1. V6SnGe (Pm-3), neutral Sn vacancy, 32-atom cell, from the pure elements: r2SCAN meta-GGA formation energy 3.89 eV